compound, symmetry, case, method, remark, hole effective mass mh* harmonically averaged over directions [m_e]
YBiO2I2, P4mm, -, LDA, -, 0.598
Rb2ZrCl2I4, C2/m, -, GGA-PBEsol, doubtful, 1.187
rosiaite-type calcium metaantimonate, -, -, HSE, -, 3.410
InGaS3, Cmc21, -, LAK, -, 0.843
Nb2Mo2O11, R-3m, "free-standing 2D crystal, 1L", r2SCAN+D3(BJ), doubtful, 1.543
InAlSe3, Cc, -, r²SCAN, doubtful, 0.512
tetragonal antiperovskite Li2HOCl, -, -, TASK, -, 1.530
CaAg2S2, P-3m1, -, WC, -, 0.344
YSnSbO6, P-31m, -, mBJ, doubtful, 6.494
SrBeSbH, P3m1, -, MS-PBEl, -, 0.422
SrAlGaS4, I222, -, r²SCAN, doubtful, 0.896
discandium trisulfide, P-3m1, -, GLLB-SC, -, 0.984
TlCdSbCl6, P312, -, r²SCAN, -, 1.744
Rb3Li3ZnCd2S6, F222, -, PBEsol+D3, -, 0.917
AsSe2, C2/m, "free-standing 2D crystal, 3 layers thick", optB88-vdW, -, 0.196
Cs4MgP2, R-3m, -, MN15-L, doubtful: the gap is so narrow that the bands may be inverted, 1.712